## InSb3S6 (space group P21/m), sheet, 2 layers
MS0 results
remark: doubtful: the cells may differ in a second way, such as a distortion that only some of them made, so their differences needn't come from the stated change
ionization energy: 5.48 eV

## B2CS(110) surface (space group I-42d), 7.3 Å thick film
MVS results
ionization energy: 5.31 eV